Formula; Space group; Functional; Heat of formation [eV/atom]; experiment
tetragonal ZrPt8; I4/mmm, no. 139; DFT (r2SCAN); -0.54; -
hexagonal Y5ScIn3; P-62m, no. 189; DFT (r2SCAN); -0.48; -
Cr2Al; P-3m1; DFT (r2SCAN); -0.16; Cr2Al (C11, I4/mmm): formation enthalpy -32.7 kJ/mol
tetragonal Ba2CuAu4Ga3; P-4m2, no. 115; DFT (r2SCAN); -0.55; -